{"compound": "polar orthorhombic Hf0.5Zr0.5O2 (space group Pca2₁)", "system": "(101) film, -2% biaxial strain, Hf16Zr16O64 SQS cell, homogeneous polarization switching via Pbcm with O crossing the cation planes", "method": "HSE06 on r²SCAN+rVV10 geometries", "remark": "not checked against measurements", "polarisation switching barrier [meV per formula unit]": 157.1}
{"compound": "wurtzite AlN with Be on 12.5% of the cation sites and Sn on 12.5% of the cation sites", "system": "stress-free, one quasi-random Al36Be6Sn6N48 cell, uniform polarization reversal through the layered hexagonal structure", "method": "r²SCAN+rVV10", "remark": "not checked against measurements", "polarisation switching barrier [meV per formula unit]": 275.3, "E_reversed − E_initial (dopants fixed in place) [meV per formula unit]": -2.5, "ferroelectric polarization Ps along c, half of the total reversal 2P_s [μC/cm²]": 133.2}